DFT results

compound & space group & system & method & remark & magnetization M [μB per atom] \\
\hline
As4CaCdMn8 & P2/m & - & DFT (PBEsol) & doubtful: the cells may be in different spin or electronic states, so their differences needn't come from the stated change & 0.55 \\
BiNiO3 & Imma & - & OFR2 & - & 0.19 \\
D019 Fe3Ga & P63/mmc & spins parallel & mTASK & - & 1.95 \\
MnO4TiV & Cm & (010)-plane biaxial strain: +1.6% & DFT (PBEsol) & - & 0.39 \\
Co5Cu2Ru & Immm & - & OFR2 & - & 1.19 \\
BiO3V & Pm-3m & in the unit cell of AlBiO3 & DFT (LDA) & - & 0.00 \\
Co2MoNi3 & P-6m2 & - & PBEsol+SOC & - & 0.77 \\
ZnMn2TiO6 & R3 & -1.5% biaxial strain in the (0001) plane & r²SCAN+rVV10 & - & 0.20 \\
CoNiPb2Zr2 & P-4m2 & - & optB88-vdW & - & 0.12 \\
B4CoNi7 & Amm2 & - & SOGGA & - & 0.06 \\
Al3CuTi2 & P6_3/mmc & - & DFT (r2SCAN) & - & 0.28 \\
CaFeGeO6Sr & P4/nmm & - & WC & - & 0.36 \\